Computed values

[HSE06] Sr4ZnIn (space group #123), -2.4% uniaxial strain along [001]: mean density of states in a window of roughly ±0.2 eV centred on E_F = 0.654 states/eV per atom, strain energy E_s = 1.405 meV atom⁻¹, applied uniaxial stress (σ > 0 for tension) = -0.498 GPa